[PBEsol] Hg1 Pb6 S6 Se1 (space group R3m): volume per atom = 32.6 Å^3/atom
[r²SCAN] Er1 F1 Te1 (space group P4/nmm): net magnetization = 0.92 Bohr magnetons per atom